Formula; System; Theory; Remark; Molecular adsorption energy (negative if bound) [eV]
clean platinum (111) surface; "MoO2Cl2 adsorbed on a full inhibitor layer of butanal (bound by butanal → C4H7O* + ½ H2; 5.4 per nm²), slab cell with a surface area of 1.67 nm²"; r2SCAN+rVV10; "not checked against measurements; the reference layer relaxed to a lower form"; -0.41